According to scalar-relativistic CCSD(T), a single gas-phase pair of neutral C and Ag atoms (lowest electronic state found, head-on collision, vs. center-of-mass energy) (remark: not checked against measurements) has a distance of closest approach at 1000 eV of 0.4127 Å and a distance of closest approach at 3000 eV of 0.2656 Å. At the scalar-relativistic PBE0 level, a single gas-phase pair of neutral Mg and Sr atoms (lowest electronic state found, head-on collision, vs. center-of-mass energy) (remark: not checked against measurements) shows a distance of closest approach at 1000 eV of 0.4922 Å and a distance of closest approach at 3000 eV of 0.3206 Å. At the scalar-relativistic LDA level, a single gas-phase pair of neutral Tc and Os atoms (lowest electronic state found, head-on collision, vs. center-of-mass energy) (remark: not checked against measurements; lacks spin-orbit coupling, which matters here) shows a distance of closest approach at 1 eV of 1.602 Å, a distance of closest approach at 3 eV of 1.568 Å, a distance of closest approach at 10 eV of 1.486 Å, a distance of closest approach at 30 eV of 1.352 Å and a distance of closest approach at 100 eV of 1.152 Å. At the scalar-relativistic r²SCAN level, an isolated pair of neutral F and Zn atoms (lowest electronic state found, head-on collision, by centre-of-mass energy) (remark: not checked against measurements) shows a distance of closest approach at 1 eV of 1.358 Å, a distance of closest approach at 3 eV of 1.303 Å, a distance of closest approach at 10 eV of 1.185 Å, a distance of closest approach at 30 eV of 1.025 Å, a distance of closest approach at 100 eV of 0.806 Å and a distance of closest approach at 300 eV of 0.592 Å.